TiRh5Zn2 [I4/mmm], (100) surface, 7.8 Å film; DFT-r2SCAN; electron work function 4.8 eV
tetragonal KNbO3, Cr(Nb), 25% Cr-doped; DFT-r2SCAN (remark: doubtful); lattice parameter a 3.888 Å; cell length c 4.242 Å; average nearest-neighbor distance at the 6-coordinate dopant site 1.968 Å; change in average atomic volume -1.164 %